We ran DD-RSH-CAM on the point defect Si_Al in GaAl3As4 [P-43m] and found that its (+/0) donor level above the valence band is 2.09 eV and its (+/0) donor level below the conduction band is 0.02 eV.
We ran r2SCAN on Zr2Co3Sn2(0001) surface [R3m] (Sn termination above Co) and found that its workfunction is 4.68 eV.